Calculated properties

NbRhAu(110) surface in I4mm, tetragonal, 11.9 Å thick / PET-MAD-S 1.6 (machine-learned potential) / surface energy σ: 1.8 J/m^2
Sr₂BiF₂(101) surface in I4/mmm, tetragonal, 7.8 Å thick / PBEsol / surface energy σ: 0.6 J/m^2
BaTaRhO₆(112̄0) surface in P312, trigonal, 10.5 Å thick / PBEsol (remark: doubtful) / surface energy σ: 0.6 J/m^2
La4YSn3 in I4/mcm, (101) surface, 5.6 Å film / HSE06 (remark: doubtful: it includes the strain energy of another functional's geometry) / surface energy σ: 0.9 J/m^2